Computed values

compound, symmetry, system, method, remark, result
magnesium monoxide, #166, "(0001) biaxial strain, ε∥ = +1.5%, ε⊥ = 0", PBEsol, -, me* 0.38 mₑ
Ge5Si9, #160, -, Tersoff (force field), -, elastic stiffness c44 48.75 GPa; Poisson's ratio (Hill) 0.246; Vickers hardness HV from an empirical formula 8.260 GPa; aggregate compressional wave velocity VP 6.816 km s⁻¹; isotropic aggregate VS 3.957 km s⁻¹; elastic Debye temperature θD 474.5 K
Si9Ge3N16, #1, "(100) biaxial strain, ε = -1%", PBE, -, static relative permittivity 8.6
Cs4V5O12, #164, -, PBE+U, -, largest single-site spin moment (m_max) 2.600 μ_B
MgInAlO4, Imma, -0.75% biaxial strain in the (001) plane, r²SCAN, -, longest Al bond length in the first coordination shell 1.978 Å; εzz (z normal to the (001) plane) 0.723 %
La2ScGaO6, #225, -, PBE, -, me* 0.71 mₑ
AuZr2, I4/mmm, on the lattice of CuZr2, EAM (force field), doubtful: it relaxed to a cell whose proportions differ from the given one's by over 8%; without LO-TO splitting, highest phonon wavenumber at q = 0 (without LO–TO splitting) 236 cm^-1
ZrTiO4, C2/m, -, PBEsol, -, volume per atom 13.2 Å³ per atom
WMoSeTe2S, #156, "(0001) biaxial strain, ε = +1.5%", rev-vdW-DF2, -, εzz (z normal to the (0001) plane) -0.674 %
L12 TiPt3, Pm-3m, -1.2% biaxial strain in the (001) plane, PBEsol, -, lowest optical phonon frequency at Γ (imaginary shown as negative) 98.96 cm^-1
Ca2SrTi3O9, Amm2, -, r²SCAN, -, hole eff. mass (directional harmonic avg.) 1.218 mₑ
rock-salt gallium mononitride, -, -, PBEsol, -, E − EWZ 437.3 meV per atom
CuScAsCl, #160, -, vdW-DF, -, density of states N(E) averaged over approximately EF ± 0.2 eV 0.932 states/eV per atom; avg. Fermi velocity vF 2.278 10⁵ m/s; largest single-site spin moment (m_max) 0.001 μ_B
Be4Se3S, #215, "(111) biaxial strain, ε = -2%", PBE, without LO-TO splitting, highest phonon wavenumber at q = 0 (without LO–TO splitting) 632 cm^-1
AgLiTaNbO6, #146, -, PBE, doubtful, hole eff. mass (directional harmonic avg.) 1.851 mₑ
η-Hf3N2, R-3m, -2% uniaxial strain along [0001], MACE-MPA-0 (machine-learned potential), -, volume per atom 13.8 Å³ per atom